First-principles data

rev-vdW-DF2 predicts that SiH$_{2}$I$_{2}$ adsorbed on the (010) surface of NiSi with mixed Ni/Si termination (lattice parameters b < a < c) (remark: an adsorbate has partly split; some starts fell apart, so it may be short-lived) has a minimum adsorbate–surface I–Ni distance of 2.67 Å, a nearest-neighbor distance from adsorbate Si to surface Si of 2.36 Å, a minimum adsorbate–surface I–Si distance of 2.60 Å, a longest I-Si bond length in the adsorbate of 3.09 Å and an adsorbate Si–H bond length of 1.49 Å.